With optB88-vdW//r2SCAN+rVV10, we obtain for (ethylcyclopentadienyl)(pyrrolyl)ruthenium adsorbed on a full inhibitor layer of (dimethylamino)trimethylsilane (bound by SiMe3(NMe2) + H* → SiC3H9* + C2H7N; 0.7 per nm²) on methylated amorphous SiO<sub>2</sub> as a model for SiOCH, with 2.8 Si–CH<sub>3</sub> nm⁻² and 1.4 OH nm⁻² (surface cell area 1.45 nm²) (remark: not checked against measurements; one patch of a glass that a learned potential made; the slab may have a lower form) a molecular adsorption energy (negative if bound) of -0.92 eV.
Calculations on MoCl5 adsorbed on a full inhibitor layer of aniline (bound by aniline + OH* → C6H6N* + H2O; 4.5 per nm²), less one molecule per cell, on amorphous Al<sub>2</sub>O<sub>3</sub> surface with an OH density of 7.2 nm⁻² (surface cell area 1.11 nm²) with rev-vdW-DF2//r2SCAN+rVV10 (remark: not checked against measurements; one patch of a glass that a learned potential made; the adsorbed precursor has a lower state, perhaps behind a barrier; the slab has a lower form) yield a molecular adsorption energy (negative if bound) of -0.62 eV.
With optB88-vdW//r2SCAN+rVV10, we obtain for HfCl4 adsorbed on a full inhibitor layer of hexafluoroacetylacetone (enol) (bound by Hhfac → C5HO2F6* + ½ H2; 2.0 per nm²) on bare tungsten(110) (surface cell area 1.48 nm²) (remark: not checked against measurements) a molecular adsorption energy (negative if bound) of -0.71 eV.
Calculations on HfCl4 adsorbed on a full inhibitor layer of iodoethane (bound by EtI → C2H4* + I* + ½ H2; 2.5 per nm²) on bare ruthenium(0001) (surface cell area 1.57 nm²) with optB88-vdW//r2SCAN+rVV10 (remark: not checked against measurements; the inhibitors move aside, over an unknown barrier) yield a molecular adsorption energy (negative if bound) of -0.42 eV.
With rev-vdW-DF2//r2SCAN+rVV10, we obtain for tricarbonyl(trimethylenemethane)ruthenium adsorbed on a full inhibitor layer of hexanethiol (bound by HexSH → C6H13S* + ½ H2; 5.6 per nm²), less one molecule per cell, on bare TiN(100) (1.78 nm² cell) (remark: not checked against measurements; its electronic state is in doubt) a molecular adsorption energy (negative if bound) of -0.49 eV.
Calculations on tetrakis(dimethylamido)hafnium adsorbed on β-Si<sub>3</sub>N<sub>4</sub>(0001) with mixed OH/NH termination (6.0 and 6.0 groups per nm², respectively) (surface cell area 1.50 nm²) with optB88-vdW//r2SCAN+rVV10 (remark: not checked against measurements; the slab has a lower form) yield a molecular adsorption energy (negative if bound) of -1.18 eV.
Calculations on H2 adsorbed on amorphous HfO2 with 6.7 OH per nm², carrying the product of Ru(tmm)(CO)3 → Ru(tmm)(CO)2* + CO (surface cell area 1.19 nm²) with ωB97M-V//r2SCAN+rVV10 (remark: not checked against measurements; one patch of a glass that a learned potential made) yield a molecular adsorption energy (negative if bound) of -0.17 eV.
Calculations on HfCl4 adsorbed on a full inhibitor layer of butanal (bound by butanal → C4H7O* + ½ H2; 5.9 per nm²), less one molecule per cell, on bare molybdenum(110) (surface cell area 1.54 nm²) with r2SCAN+rVV10 (remark: not checked against measurements; the adsorbed precursor has a lower state, perhaps behind a barrier) yield a molecular adsorption energy (negative if bound) of -0.44 eV.